[HSE06 hybrid DFT] Ba2Ga6O11 (space group Pnnm, no. 58): net spin moment = 0.0 μB/atom
[r2SCAN meta-GGA] Pa (protactinium) (space group I4/mmm, no. 139), spin-unpolarized: crystallographic density Dx = 15.67 g/cm^3, cohesive energy = 6.37 eV atom⁻¹, density of states at the Fermi level = 2.156 per eV per atom; vs observed: Pa (I4/mmm): cohesive energy = 606 kJ/mol (0 K); Pa (alpha, body-centred tetragonal, I4/mmm): density = 15.37 g/cm³
[r2SCAN+rVV10] Hg4CdTeSe4 (space group R3m): mean atomic volume = 30 Å^3/atom
[r2SCAN meta-GGA] tetragonal barium magnesium disilicate: ε∞ (r2SCAN) = 2.82